First-principles data

compound & symmetry & system & functional & remark & result \\
\hline
Mg$_2$GeO$_4$ & Imma & Nb replacing Ge, 1 in 4 & PBEsol & doubtful: the cell isn't fully relaxed & M$_{tot}$ per cell 0.333 Bohr magnetons; highest spin moment of any atom 0.181 Bohr magnetons \\
CoNiCuSi & F-43m & Au replacing Co, 1 in 8 & PBEsol & doubtful & M$_{tot}$ per cell 2.961 Bohr magnetons \\
delafossite AgInO2 & R-3m & Re substituting for In, 1 in 7 & LDA & doubtful: the moment doesn't fit the electron count, so bands are partly filled on this k-mesh & M$_{tot}$ per cell 2.943 Bohr magnetons; highest spin moment of any atom 2.192 Bohr magnetons \\
YBiCl$_6$ & C2 & Se replacing Cl (site 2 of 3), 1 in 24 & vdW-DF-C09 & - & M$_{tot}$ per cell 1 Bohr magnetons; highest spin moment of any atom 0.818 Bohr magnetons \\
AlVO$_4$ & P2/c & neutral Li at an interstitial site, 24-atom cell & PBEsol & - & M$_{tot}$ per cell 1 Bohr magnetons; highest spin moment of any atom 0.269 Bohr magnetons \\
C3N & Cmmm & neutral N vacancy, 32-atom cell & PBEsol+SOC & - & M$_{tot}$ per cell 2.999 Bohr magnetons; maximum absolute site-resolved orbital moment m$_{orb}$ 0.000 Bohr magnetons \\
beta-PtO2 & Pnnm & Al substituting for Pt, 1 in 8 & LDA & doubtful & M$_{tot}$ per cell 0.002 Bohr magnetons; highest spin moment of any atom 0.000 Bohr magnetons \\
Sr$_2$OBr$_2$ & Ibam & P replacing O, 1 in 6 & r2SCAN & - & M$_{tot}$ per cell 1 Bohr magnetons \\
MoTe$_2$ & - & Al replacing Mo in a sheet, 25% Al & MS0 & doubtful: the moment doesn't fit the electron count, so bands are partly filled on this k-mesh & M$_{tot}$ per cell 2 Bohr magnetons; highest spin moment of any atom 0.480 Bohr magnetons \\
HfTiGe$_2$O$_8$ & P2 & neutral Ge vacancy (site 2 of 2), 24-atom cell & PBEsol & - & M$_{tot}$ per cell 4 Bohr magnetons; highest spin moment of any atom 0.667 Bohr magnetons \\
Ta2VO6 & P42/mnm & Nb substituting for V, 1 in 4 & PBEsol & not the ground state & M$_{tot}$ per cell 7.921 Bohr magnetons; highest spin moment of any atom 1.922 Bohr magnetons \\
Cd5SSeTe3 & Cm & neutral Cd vacancy (next to 1 Se and 3 Te), 30-atom cell & optB88-vdW & - & M$_{tot}$ per cell 0.019 Bohr magnetons; highest spin moment of any atom 0.005 Bohr magnetons \\
MnB$_2$GeO$_6$ & R-3 & Sn replacing B, 1 in 8 & r²SCAN+rVV10 & doubtful: the moment doesn't fit the electron count, so bands are partly filled on this k-mesh & M$_{tot}$ per cell 20.11 Bohr magnetons; highest spin moment of any atom 4.378 Bohr magnetons \\
LuVNO & P4/mmm & neutral O vacancy, 32-atom cell & PBEsol & - & M$_{tot}$ per cell 0.026 Bohr magnetons; highest spin moment of any atom 2.048 Bohr magnetons \\
ilmenite-type ZnGeO3 & R-3 & Ag substituting for Ge, 1 in 8 & r2SCAN & - & M$_{tot}$ per cell 1 Bohr magnetons; highest spin moment of any atom 0.384 Bohr magnetons \\
ordered AlTe$_{0.5}$Se$_{0.5}$ & P3m1 & Cd replacing Al (site 2 of 4), 1 in 16 & mTASK & doubtful: the moment doesn't fit the electron count, so bands are partly filled on this k-mesh & M$_{tot}$ per cell 0.786 Bohr magnetons; highest spin moment of any atom 0.049 Bohr magnetons \\
scheelite-type BaWO4 & I41/a & neutral W vacancy, 24-atom cell & r2SCAN & - & M$_{tot}$ per cell 6 Bohr magnetons; highest spin moment of any atom 1.383 Bohr magnetons \\
zinc-blende BP & F-43m & Cr substituting for B, 1 in 27 & r²SCAN+rVV10 & - & M$_{tot}$ per cell 3 Bohr magnetons; highest spin moment of any atom 2.427 Bohr magnetons \\
Pb$_2$TiSnO$_6$ & R3 & Bi replacing Pb (site 2 of 2), 1 in 8 & r²SCAN+rVV10 & - & M$_{tot}$ per cell 1 Bohr magnetons; highest spin moment of any atom 0.199 Bohr magnetons \\
Y2MnAsO8 & I-4m2 & neutral O vacancy (next to 1 Mn), 36-atom cell & r2SCAN & - & M$_{tot}$ per cell 8 Bohr magnetons; highest spin moment of any atom 3.032 Bohr magnetons \\
Ga2Al2P3As & Pm & neutral P vacancy (site 3 of 3), 32-atom cell & r²SCAN+D3(BJ)-ATM & doubtful & M$_{tot}$ per cell 0.333 Bohr magnetons; highest spin moment of any atom 0.066 Bohr magnetons \\
Li$_2$AgMnCl$_6$ & P1 & neutral Ag on the Li site (site 2 of 2), 30-atom cell & PBEsol & - & M$_{tot}$ per cell 12 Bohr magnetons; highest spin moment of any atom 3.635 Bohr magnetons \\
tetragonal Mg$_2$TiO$_4$ & - & Ga replacing Mg (6-fold site), 1 in 8 & mTASK & - & M$_{tot}$ per cell 1 Bohr magnetons; highest spin moment of any atom 0.347 Bohr magnetons \\
Rb$_4$AuI$_2$Cl & P2/m & S replacing Cl, 1 in 4 & r²SCAN+D3(BJ)-ATM & - & M$_{tot}$ per cell 1 Bohr magnetons; highest spin moment of any atom 0.880 Bohr magnetons \\